Calculated properties

Ir [Fm-3m], Mn-Mn pair (Mn on Ir's site), 108-site supercell, 3.82 Å apart, on lattice sites 3.85 Å apart, sharing 4 host neighbours, parallel moments; r2SCAN (remark: not checked against measurements); energy of another magnetic state above this one, with antiparallel moments: 0.037 eV